{"formula": "gaseous GaMe(NHtBu)", "case": "name: (tert-butylamido)(methyl)gallium", "xc": "r²SCAN-D4//ωB97X-D3(BJ)", "remark": "not checked against measurements", "ionization energy without geometry relaxation [eV]": 7.25, "adiabatic IP [eV]": 5.91, "electron affinity at the fixed neutral geometry [eV]": 0.67, "adiabatic electron affinity (EA_a) [eV]": 1.15, "VDE of the anion [eV]": 1.47}
{"formula": "gaseous FeBr(CO)", "case": "name: bromo(carbonyl)iron", "xc": "r²SCAN-D4//ωB97X-D3(BJ)", "remark": "not checked against measurements", "ionization energy without geometry relaxation [eV]": 8.74, "adiabatic IP [eV]": 8.53, "electron affinity at the fixed neutral geometry [eV]": 1.31, "adiabatic electron affinity (EA_a) [eV]": 1.49, "VDE of the anion [eV]": 1.57}
{"formula": "gaseous RuCl(OH)", "case": "name: chloro(hydroxo)ruthenium", "xc": "B2GP-PLYP-D3(BJ)//ωB97X-D3(BJ)", "remark": "not checked against measurements", "ionization energy without geometry relaxation [eV]": 9.67, "adiabatic IP [eV]": 9.11, "electron affinity at the fixed neutral geometry [eV]": 1.98, "adiabatic electron affinity (EA_a) [eV]": 2.09, "VDE of the anion [eV]": 2.19}
{"formula": "gaseous CaMe2", "case": "name: dimethylcalcium", "xc": "ωB97M-V//ωB97X-D3(BJ)", "remark": "not checked against measurements", "ionization energy without geometry relaxation [eV]": 7.53, "adiabatic IP [eV]": 7.10, "electron affinity at the fixed neutral geometry [eV]": 0.37, "adiabatic electron affinity (EA_a) [eV]": 0.51, "VDE of the anion [eV]": 0.57}
{"formula": "gaseous GeMe3Cl", "case": "name: chlorotrimethylgermane", "xc": "PBE0-D3(BJ)//ωB97X-D3(BJ)", "remark": "not checked against measurements", "ionization energy without geometry relaxation [eV]": 9.98, "adiabatic IP [eV]": 9.38}
{"formula": "gaseous MoEtCl", "case": "name: chloro(ethyl)molybdenum", "xc": "ωB97M-V//ωB97X-D3(BJ)", "remark": "not checked against measurements", "ionization energy without geometry relaxation [eV]": 7.77, "adiabatic IP [eV]": 7.62, "electron affinity at the fixed neutral geometry [eV]": 0.69, "adiabatic electron affinity (AEA) for forming the rearranged anion [eV]": 1.06, "anion VDE (rearranged anion structure) [eV]": 2.26}
{"formula": "gaseous GeCl3(NC4H8)", "case": "name: trichloro(pyrrolidino)germane", "xc": "B2GP-PLYP-D3(BJ)//ωB97X-D3(BJ)", "remark": "not checked against measurements", "ionization energy without geometry relaxation [eV]": 9.08, "adiabatic IP [eV]": 8.19, "adiabatic electron affinity (EA_a) [eV]": 1.33, "VDE of the anion [eV]": 3.05}
{"formula": "gaseous BrF2", "case": "name: bromine difluoride", "xc": "CCSD(T)//ωB97X-D3(BJ)", "remark": "not checked against measurements", "ionization energy without geometry relaxation [eV]": 12.01, "adiabatic IP [eV]": 10.42, "electron affinity at the fixed neutral geometry [eV]": 3.70, "adiabatic electron affinity (EA_a) [eV]": 4.59, "VDE of the anion [eV]": 4.84}